{"formula": "gaseous dmbd⁺", "case": "doublet, cation of: 2,3-dimethyl-1,3-butadiene", "xc": "ωB97X-D3(BJ)", "Hirshfeld charge per CH2 group [e]": 0.28, "Hirshfeld charge on each C atom that bears no H [e]": 0.07, "Hirshfeld charge per CH3 group [e]": 0.16, "spin population of each CH2 moiety from Hirshfeld analysis": 0.43, "Hirshfeld spin population on each C atom that bears no H": 0.05, "spin population of each CH3 moiety from Hirshfeld analysis": 0.02}
{"formula": "gaseous dmbd", "case": "name: 2,3-dimethyl-1,3-butadiene", "xc": "ωB97X-D3(BJ)", "Hirshfeld charge per CH2 group [e]": -0.02, "Hirshfeld charge on each C atom that bears no H [e]": -0.01, "Hirshfeld charge per CH3 group [e]": 0.03}